| Crystal | Space group | System | Functional | Mean surface energy [J/m²] | Mean tensile surface stress averaged over directions [N/m] |
|---|---|---|---|---|---|
| Y-Cu-Sn compound Y3Cu4Sn4 | Immm, orthorhombic | (001) face, terminated by Y over 2 Cu and, on the other side, terminated by YSn2 over Y | DFT (r2SCAN) | 1.29 | 1.1 |